Simulation summary

m-hafnium dioxide, magnesium replacing hafnium complexed with an oxygen monovacancy (Mg<sub>Hf</sub>–V<sub>O</sub>), ground-state configuration in each charge state
functional: r2SCAN
remark: the supercell may bias an open shell's anisotropy; not checked against measurements
lowest eigenvalue of the elastic dipole tensor in charge state -1, with the Fermi level at the VBM (positive for lattice expansion): -5.3 eV
middle of the three eigenvalues of the elastic dipole P, charge state q = -1, Fermi level pinned at the VBM, P > 0 for expansion: -2.6 eV
elastic dipole tensor, max. principal value (q = -1, E<sub>F</sub> at VBM, > 0 for expansion): 3.5 eV